Ru in P6<sub>3</sub>/mmc, #194, complex of two manganese atoms replacing two ruthenium atoms, supercell of 96 sites, pair 4.25 Å apart on sites 4.27 Å apart with 3 host neighbours in common, moments aligned parallel | RPBE on rescaled r²SCAN geometries (remark: the same calculation in r2SCAN missed its lab check on indium's pairs in Cu and Ag; the functionals find different magnetic states) | binding energy E<sub>b</sub> (positive values indicate an attractive interaction) -0.008 eV
Mo in Im-3m, #229, defect pair of copper and off-center fluorine, each replacing one molybdenum atom,, 108-site supercell, pair separation 2.38 Å, lattice-site separation 3.15 Å, no common host neighbors, F coordinated by 4 Mo | PBEsol on rescaled r²SCAN geometries (remark: the same calculation in r2SCAN missed its lab check on indium's pairs in Cu and Ag; may include binding to the vacancy beside F; the interaction reaches far, so further shells and periodic images may matter) | binding energy E<sub>b</sub> (positive values indicate an attractive interaction) 0.381 eV
NiSi (nickel silicide) in Pnma, #62, defect pair of platinum and off-center carbon, each replacing one nickel atom,, isostructural with MnP, 96 sites per supercell, pair at 3.40 Å with a nominal site separation of 3.85 Å, coordination shells sharing 2 host atoms, 4 silicon and 1 nickel atoms around the carbon | r2SCAN meta-GGA (remark: not checked against measurements; may include binding to the vacancy beside C; the interaction reaches far, so further shells and periodic images may matter) | binding energy E<sub>b</sub> (positive values indicate an attractive interaction) 0.110 eV